Simulation summary

crystal  symmetry  system  functional  result
barium magnesium sulfide (BaMg2S3)  Immm  (010) surface, 12.9 Å thick film  MACE-MPA-0 (machine-learned potential)  surface energy 0.4 J/m²
A15 SiW3  Pm-3n  Ge(Si), x_Ge = 25%  DFT (LDA)  density of states within about 0.4 eV of the Fermi level 0.416 states/eV per atom